Calculated properties

## wurtzite gallium(III) nitride (P6$_{3}$mc), complex formed by manganese substituting for gallium and a vacancy on the gallium sublattice, charge -2, spin 3/2, about Cs symmetry, nucleus: Ga with 4 N at 1.94 to 1.96 Å, 3.18 Å from the atom with the most spin
DD-PBE0 on HSE06 geometries results
remark: may be spin-contaminated
⁶⁹Ga nuclear quadrupole coupling eQV_zz/h: 4.99 MHz
integrated spin magnetization in the atom's Voronoi volume: 0.004 electrons